Calculated properties

DFT-PBEsol gives a neutral selenium-on-lead antisite defect in monoclinic Li$_2$PbGeS$_3$Se [Cm] (32-atom cell, μ$_i$ = μ$_i$(pure element)) a defect formation enthalpy ΔH$_f$ of 2.10 eV.